formula & space group & case & functional & remark & result \\
\hline
monoclinic zirconium oxide & P2_1/c & W on the Zr site, charge -1, spin 3/2, about C1 symmetry, nucleus: W with 6 O at 2.03 to 2.23 Å, part of the defect and with the most spin & HSE06 & transition-metal guests' couplings missed their lab check; the orbital term is left out, and may be large; the isotropic part lacks core polarization; in a test radical the isotropic part was over 25% off the all-electron value & axial hyperfine parameter b for ¹⁸³W (with A∥ = a + 2b) 1.63 MHz \\
bare InP(110) & - & C atom (bonded to H, 2 C and Hf; one of 5 alike) of intact adsorbed HfCp(NMe2)3, coverage 0.68 per nm² & r2SCAN+rVV10 & - & internuclear distance of the carbon-hydrogen bond 1.08 Å; C-C bond length (min) 1.41 Å; longest C-C bond distance 1.42 Å; internuclear distance of the carbon-hafnium bond 2.51 Å; height above the topmost non-hydrogen atom of the adsorbate-free surface 4.6 Å \\
the reaction SiBr3N(CH3)2* → SiBr2N(CH3)2* + Br* on Si-terminated ZrSi2(021) (axes c < a < b) & - & - & r2SCAN+rVV10//rev-vdW-DF2 & the same calculation in rev-vdW-DF2 missed its lab check & intrinsic activation energy of the surface step, from the adsorbed reactant 0.40 eV; E_TS − E(gas-phase reactant) -0.39 eV \\
B_Al defect in the topmost plane of the Al-terminated (100) surface of NiAl & - & - & RPBE on rescaled rev-vdW-DF2 geometries & the same calculation in rev-vdW-DF2 missed its lab check on pure metals & segregation energy relative to the equivalent site 5.7 Å below the surface (negative if this site is favored) -1.20 eV \\
θ-TaN(0001), with a full layer of NH in the places of the next N & - & reaction N-Ta(NtBu)(NEt2)2* + H → N-Ta(NtBu)(NEt2)(NEtCHMe)* + H2 (hydrogen abstraction by a radical; following N-H* + Ta(NtBu)(NEt2)3 → N-Ta(NtBu)(NEt2)2* + HNEt2; the grafted Ta is bonded to one N of the surface), 0.89 nm² cell & RPBE//r2SCAN+rVV10 & not checked against measurements; its electronic state is in doubt & desorption energy of the gas-phase product -0.07 eV \\
m-hafnium dioxide & - & complex formed by W on the Hf site and H in an interstitial position, net spin 1 μB at charge 0 and 2 μB at charge -1 & HSE06 & such energies were too low in their lab check & vertical absorption energy for exciting an electron from the defect at charge -1 to the conduction band 2.39 eV \\
6-atom Co cluster on bare hexagonal La2O3(0001) & - & unreacted with the surface & r2SCAN+rVV10 & this method missed its lab check & heaped or upright form energy, taken relative to the flat-lying form -0.43 eV \\
gas-phase ion-pair formation e⁻ + NbPhF4 → NbF4⁻ + Ph⁺ + e⁻ & - & - & ωB97M-V//ωB97X-D3(BJ) & not checked against measurements; far from the other functionals & reaction threshold energy from thermochemistry at 0 K 9.19 eV \\
zinc-blende GaAs & F-43m & Cu on Ga's site, net spin 2 μB at charge 0 and 1 μB at charge -1 & HSE06 & - & mass-weighted displacement ΔQ between charge states 0 and -1 1.78 amu^½ Å; largest single-atom relaxation between charge states 0 and -1 0.07 Å \\
a-In-Ga-O (cation ratio In:Ga = 3:1) & - & O atom (bonded to 3 In and 1 Ga; 3.70 Å from the defect) at interstitial H (charge +1; as a hydroxyl; nearest metals Ga at 2.5 Å, In at 2.5 Å, Ga at 2.7 Å, In at 2.7 Å and Ga at 3.0 Å) & LAK on r2SCAN geometries & such values missed their lab check; a learned potential made the glass; includes a lasting rearrangement of the glass & ¹⁷O NMR quadrupolar coupling parameter C_Q 2.73 MHz \\
TaHBr4 + H2 → TaH2Br3 + HBr (gas-phase protonolysis) & - & - & ωB97X-D3(BJ) & - & r_Ta–H (new bond in product 1) 1.74 Å; Mayer bond order between the newly bonded Ta and H atoms in the first product 0.97; first product's Hirshfeld charge on tantalum 0.48 e; new H–Br bond length in the second product 1.42 Å; H–Br Mayer bond order in the second product (new bond) 0.99 \\
a single N adatom on bare α-Al2O3(0001) & - & - & transition-state theory on rev-vdW-DF2 & the same calculation in r2SCAN+rVV10 missed its lab check on barriers; assumes that the spin changes freely along the path; the prefactor is assumed, and may be tenfold off & single-path hopping rate in the most favorable direction at 25 °C 7.9e-08 s⁻¹; single-path hopping rate in the most favorable direction at 100 °C 0.00099 s⁻¹; single-path hopping rate in the most favorable direction at 250 °C 50 s⁻¹; single-path hopping rate in the most favorable direction at 400 °C 22000 s⁻¹ \\
Ni at the coincidence interface of Cu(111) with C-terminated 3C-SiC(-1-1-1) & - & one solute atom per 0.72 nm², matched at 13:9 surface cells, rotated by 13.9°, SiC strained by -1.4% and -1.4% & PBEsol & not checked against measurements; an idealized interface, with no sites tried inside the SiC & ΔE_seg for the most stable segregation site, bulk Cu substitutional reference (negative = attractive) -0.03 eV \\
first intermediate in the aqueous cleavage of the Si-O bond of SiF3-OH by water (helped by H3PO4) & - & 3 further explicit waters, etchant at 1 mol/L, associative path; at this point: adduct & B3LYP-D4/C-PCM & - & internuclear distance of the scissile Si–O bond to the leaving group 1.656 Å \\
a-In-Si-O (In:Si = 5:1) containing an H_i defect & - & 155-atom sample no. 1 & r²SCAN & a learned potential made the glass; not checked against measurements & mean ΔE over all O sites (reference: most stable form found), charge +1 0.86 eV; root-mean-square deviation of the site energy from its mean over all O sites, q = +1 0.46 eV \\
amorphous mixed oxide of indium, gallium and zinc in the atomic proportions 2:3:1 & - & O atom (bonded to 1 In and 3 Ga at 1.84 to 2.43 Å), defect-free, quenched sample 6 & LAK on r2SCAN geometries & such values missed their lab check; a learned potential made the glass & ¹⁷O NMR quadrupolar coupling parameter C_Q -3.09 MHz \\
intermediate of the gas-phase ligand exchange Sc(Me-amd)Cp2 + AlCl3 → ScCp2Cl + Al(Me-amd)Cl2 & - & singlet, with both the old and the new bonds; Me-amd: N,N'-dimethylacetamidinate & ωB97X-D3(BJ) & - & aluminum–nitrogen distance for the bond that the reaction forms 1.86 Å; MBO of the Al–N bond that forms in the reaction 0.86 \\
lone Pd adatom at a square-microfaceted A step on Rh(111) & - & - & RPBE & - & step attachment energy at the ascending step edge, relative to the terrace (negative if bound to the step) -0.704 eV \\
unsupported (110) nanosheet of 4 cation layers taken from the Pbcn polymorph of GeO2 (isostructural with α-PbO2) & - & indexed on a 4.3 × 5.3 × 4.8 Å cell, with 2 H2O taken up on each face per 33 Å² cell & r2SCAN on r2SCAN+rVV10 geometries & not checked against measurements & total energy referenced to the bulk P42/mnm rutile phase and isolated H2O molecules (T = 0 K) 0.1 meV per cation; bulk energy of the corresponding polymorph with respect to rutile (P42/mnm) 108.8 meV per cation \\
reaction Co(iPr-amd)2* → Co(iPr-amd)* + iPr-amd* on Co/Si-terminated CoSi2(110) & - & iPr-amd: N,N'-diisopropylacetamidinate & harmonic transition-state theory on RPBE//rev-vdW-DF2 & the surface itself rearranges; may be bound too weakly, as this method favours another spin; DFT didn't follow the whole path; further bonds break past the saddle; the reactant is unbound in this method, so this means little & log10 k_fwd (s⁻¹) at 200 °C 8.2; log10 k_fwd (s⁻¹) at 300 °C 9.0; log10 k_fwd (s⁻¹) at 400 °C 9.6 \\
reaction Ru(cymene)(tmm)* + O* → Ru(cyclo[C(C(CH3)2)CHCHC(CH3)CHCH])(tmm)* + OH* on Ru(0001) & - & cymene: p-cymene, tmm: trimethylenemethane & harmonic transition-state theory on rev-vdW-DF2 & this method missed its lab check on barriers; an adsorbate's ring lies on the surface, and has nearly left its metal; only an estimate, as no saddle converged & log10 of the reverse rate constant in s⁻¹ at 300 °C, per site at unit coverages -19.5 \\
C–O bond scission of adsorbed CO to C* and O* on Ir(100) & - & - & optB88-vdW//rev-vdW-DF2 & the same calculation in rev-vdW-DF2 missed its lab check & intrinsic activation energy of the surface step, from the adsorbed reactant 2.15 eV; E_TS − E(gas-phase reactant) -0.05 eV \\
(OH + H)/Si0.5Ge0.5(100) (Si–OH and Ge–H on each dimer, alternate sides of the row) & - & surface Si atom (bonded to Si and 2 Ge, and to C of the adsorbate; 1.5 Å below the adsorbate-free surface's top heavy atom) beside reacted AlEt3 (split into C4H11AlO (with OH from the slab, with no bond to the surface) and C2H5 (on Si)), coverage 0.82 per nm² & HSE06 ΔSCF on r2SCAN+rVV10 geometries & its lab check passed, but had no case like this; one random arrangement of the alloy; other products may be lower & E_B(Si 2p3/2) (adsorbate-free surface E_vac = 0, calibrated to one experimental line) 103.99 eV; Si 2p3/2 relative binding energy (substrate line set to zero) 0.26 eV \\
gaseous SnCl2(OH2) & - & name: aquadichlorotin & binary-encounter-Bethe (BEB) theory on G0W0 levels//ωB97X-D3(BJ) & this method missed its lab check & maximum of the total ionization cross section σ_ion(E) for electron collisions 13.7 Å² \\